| compound | system | method | remark | result |
|---|---|---|---|---|
| OH-terminated amorphous SiO₂ (4.1 OH nm⁻²) | reaction O-H* + RuCp2 → O-Ru(C5H5)* + CpH (RuCp2 = bis(cyclopentadienyl)ruthenium), in-plane cell area 1.45 nm² | HSE06-D3(BJ)//r2SCAN+rVV10 | r2SCAN+rVV10 missed its lab check on barriers; one patch of a glass that a learned potential made; the adsorbed and transition states count from slightly different forms of the surface; the reference surface relaxed to a lower form; the slab has a lower form | activation barrier (from the adsorbed state) 1.84 eV |
| bare Ge(100), with buckled dimers (p(2×2)) | reaction SiHCl3 → SiHCl2* + Cl*, 1.28 nm² cell | HSE06-D3(BJ)//r2SCAN+rVV10 | r2SCAN+rVV10 missed its lab check on barriers; a lower path may exist | activation barrier (from the adsorbed state) 0.49 eV; transition-state energy (relative to the separated reactants) -0.20 eV |